Simulation summary

CrAu4 in C2/m, no. 12, +3% (001) biaxial strain
functional: LDA
net magnetization: 0.0 μB per atom